[transition-state theory on optB88-vdW//r2SCAN+rVV10] amorphous SiO2 with 4.1 OH per 100 Å² of surface, MoO2Br2 adsorbed on a full inhibitor layer of acetic acid (bound by AcOH + OH* → C2H3O2* + H2O; 3.4 per nm²), less one molecule per cell,, surface cell area 1.45 nm², p = 10 Pa (remark: not checked against measurements; one patch of a glass that a learned potential made; the slab has a lower form; with estimated vibrations): log10(θ) at adsorption-desorption equilibrium for the intact molecule, 400 °C, reactions ignored = -7.3
[transition-state theory on rev-vdW-DF2//r2SCAN+rVV10] clean (0001) facet of Ru, tetrakis(tert-butoxo)hafnium adsorbed on a full inhibitor layer of 3-hexyne (bound by hexyne → C6H9* + ½ H2; 3.2 per nm²), less one molecule per cell,, surface cell area 1.57 nm², p = 10 Pa (remark: not checked against measurements; with estimated vibrations): log10(θ) at adsorption-desorption equilibrium for the intact molecule, 250 °C, reactions ignored = -10.8